Simulation summary

With r2SCAN+rVV10, we obtain for HfO₂ in the polar orthorhombic Pca2_1 structure with N substituted on 1.56% and H on 1.56% of the anion sites (unstrained Hf₃₂O₆₂NH supercell) an average Born effective charge of Hf of 5.19 e, an average Born effective charge of O of -2.61 e, an average Born effective charge of N of -3.23 e and an average Born effective charge of H of -0.96 e.
Calculations on an O atom (bonded to 4 Zn; 3.76 Å from the defect) at interstitial H (charge +1; as a hydroxyl; nearest metals Zn at 2.2 Å, Zn at 2.4 Å, Zn at 2.4 Å, Zn at 2.7 Å and In at 2.7 Å) in amorphous indium zinc oxide with an atomic In:Zn ratio of 1:5 with r2SCAN meta-GGA (remark: such values missed their lab check; a learned potential made the glass; includes a lasting rearrangement of the glass) yield a ¹⁷O quadrupole coupling C_Q (eQV_zz/h) of 1.81 MHz and a quadrupole asymmetry parameter η of 0.39.
Calculations on a neutral Y atom on Al's site in clean (10-10) surface of AlN (A = 1.23 nm² per surface cell) with RPBE//r2SCAN+rVV10 (remark: r2SCAN+rVV10 missed its lab check) yield an E_seg (layer 6 → top layer), negative if favorable of -2.36 eV, a segregation energy from the 6th to the 2nd atomic layer, negative if favorable of -0.44 eV and an E(layer 4) − E(layer 6) of -0.07 eV.
With ωB97M-V/C-PCM//B3LYP-D4, we obtain for the aqueous cleavage of the Si-O bond of SiF-O at a corner of the prism Si6O9, on the edge between its two triangles, whose other corners bear H (a cluster model of SiO2) by HF2⁻ (3 additional explicit H₂O, etchant at 1 mol L⁻¹, associative reaction path) (remark: this method missed its lab check) a Gibbs free energy barrier at 25 °C (largest rise from the reactants or any preceding minimum) of 41.4 kJ mol⁻¹ and a log10 of the per-bond transition state theory rate in s⁻¹ at 25 °C in 1 M etchant of 5.5.
Calculations on an O atom (bonded to 1 Ga and 3 Zn; 2.01 Å from the defect) at interstitial H (charge -1; as a hydroxyl; nearest metals Zn at 2.4 Å, Zn at 2.4 Å, Zn at 2.4 Å, Ga at 2.6 Å and In at 2.7 Å) in amorphous indium gallium zinc oxide with an atomic ratio of In:Ga:Zn = 5:1:6 with r2SCAN meta-GGA (remark: not checked against measurements; a learned potential made the glass; it may ionize in a larger cell; metals trap two of the electrons, and in HSE06 such forms are almost never as stable as charge +1; includes a lasting rearrangement of the glass; without the cell's charged background, about 0.2 eV higher per unit of positive charge; with the core hole its sign may differ) yield an O 1s binding energy shift in the initial-state approximation, relative to the O mean in the pristine film of -0.07 eV and an initial-state oxygen 1s core-electron binding energy minus that of the same atom without the defect of 0.18 eV.
Calculations on (010)-oriented α-MoO₃ with 0.8 HCl/nm² adsorbed on a previously adsorbate-free surface (surface area of 1.29 nm² per cell) with r2SCAN+rVV10 (remark: the slab may be too thin) yield a valence band maximum of the slab's upper half relative to vacuum of -8.47 eV and a vacuum-referenced CBM projected on the upper half of the slab of -6.60 eV.
With HSE06-D3(BJ)//r2SCAN+rVV10, we obtain for the reaction O-H* + ScCp3 → O-Sc(C5H5)2* + CpH (first ligand exchange) on low-cristobalite SiO₂(101) carrying 4.9 single (Q³) SiOH groups per 100 Å² (in-plane supercell area of 1.63 nm²) (remark: not checked against measurements) a ΔE_rxn (separated reactants → separated products) of -1.21 eV, an energy of the separated products relative to the separated reactants for the best site identified of -1.31 eV, an energy of the adsorbed products relative to the separated reactants, prior to desorption of -1.76 eV and an energy cost of releasing the product molecule from the surface into the gas phase of 0.54 eV.
With ωB97M-V/SMD//B3LYP-D4, we obtain for the second transition state in the aqueous cleavage of the Ge-O bond of Ge(OH)3-OSiH3 (a cluster model of SiGe's oxide) by acid hydrolysis with H3O⁺ (4 further explicit waters, etchant at 1 mol/L, associative path; at this point: H transfer) a Ge-O Wiberg bond order (bond to the leaving group) of 0.48, an intrinsic atomic orbital (IAO) charge on the Ge center of 1.75 e and an IAO charge q(O) of the leaving atom of -0.88 e.
Calculations on rock salt Al0.67Sc0.33N with Zn on 4.17% of the cation sites and Si on 4.17% of the cation sites (stress-free, one quasi-random Al28Sc16Si2Zn2N48 cell) with HSE06 on r2SCAN+rVV10 geometries (remark: not checked against measurements) yield a VBM position with the wurtzite VBM as zero, anion-aligned of 0.93 eV and a CBO with respect to the wurtzite phase (anion-aligned, positive if higher than in wurtzite) of -0.73 eV.
Calculations on Cr replacing Ga in zinc-blende gallium arsenide [F-43m, #216] (most favourable atomic arrangement for each defect charge) with DD-r2SCAN yield an isotropic elastic dipole in charge state +1 with the Fermi level at the VBM (positive for lattice expansion) of 0.6 eV.
With r2SCAN+rVV10 on rescaled rev-vdW-DF2 geometries, we obtain for migration of the H atom deeper into NiAl at its Al-terminated (100) surface (H coverage 1.5 × 10¹⁴ cm⁻², on-surface → subsurface (to 2.15 Å depth), lowest-energy site for each) (remark: not checked against measurements) a zero-point-exclusive overall barrier height of 1.52 eV.
Calculations on a substitutional Hg dopant in cubic carbon [Fd-3m, #227] (charge 0, spin 1, about C2v symmetry, nucleus: C with 4 C at 1.52 to 1.55 Å, 2.28 Å from the atom with the most spin, mean of 6 alike) with HSE06 hybrid DFT yield an isotropic ¹³C hyperfine coupling constant of 16.3 MHz, a ¹³C anisotropic hyperfine parameter b (A∥ = a + 2b) of 2.26 MHz, a local spin population from Voronoi analysis of 0.034 electrons, a s-orbital spin population in the atom's PAW sphere of 0.005 electrons and a spin-up minus spin-down p occupation in the atom's PAW sphere of 0.021 electrons.
With DD-RSH-CAM, we obtain for Si in an interstitial position in monoclinic Al₇BN₈ [Cm, #8] (ordered phase of the alloy) (remark: the guest may have taken a host atom's site) a shortest Si–N bond length, q = +4 of 1.74 Å.
Calculations on HF attack on cluster-modeled low-k organosilicate (Si(OH)₃-CH₃) in water with Si-C bond rupture (4 additional explicit H₂O, etchant at 1 mol L⁻¹, associative reaction path) with PBE0-D3(BJ)/SMD//B3LYP-D4 (remark: this method missed its lab check; the change with temperature is unreliable) yield a log10 of the per-bond transition state theory rate in s⁻¹ at 80 °C in 1 M etchant of -13.4.
With transition-state theory on ωB97M-V//r2SCAN+rVV10, we obtain for the ligand transfer F* + HCl → Cl* + HF, which hands Cl to a top Y atom (originally bonded to 8 F) on YF₃(010) (surface area of 1.66 nm² per cell) (remark: r2SCAN+rVV10 missed its lab check on barriers; a lower path may exist) a log10 of the rate per empty site in s⁻¹ for gas-phase reactant at 1 Torr crossing the barrier at 150 °C of -0.4, a log10 of the rate per empty site in s⁻¹ for gas-phase reactant at 1 Torr crossing the barrier at 250 °C of 0.1, a log10 of the rate per empty site in s⁻¹ for gas-phase reactant at 1 Torr crossing the barrier at 350 °C of 0.4, a log10 k_ads→TS (s⁻¹) at 150 °C, adsorbed state as reactant of 5.0, a log10 k_ads→TS (s⁻¹) at 250 °C, adsorbed state as reactant of 6.4 and a log10 k_ads→TS (s⁻¹) at 350 °C, adsorbed state as reactant of 7.3.
Calculations on an O atom (bonded to 2 In and 1 Ga; 2.76 Å from the defect) at interstitial H (charge -1; as a hydroxyl; nearest metals In at 2.5 Å, Ga at 2.7 Å, In at 2.8 Å, In at 2.8 Å and Ga at 2.9 Å) in amorphous indium gallium oxide with an atomic In:Ga ratio of 2:1 with HSE06 on r2SCAN geometries (remark: such values missed their lab check; a learned potential made the glass; it may ionize in a larger cell; metals trap two of the electrons, and in HSE06 such forms are almost never as stable as charge +1; includes a lasting rearrangement of the glass) yield a ¹⁷O quadrupole coupling C_Q (eQV_zz/h) of 4.19 MHz.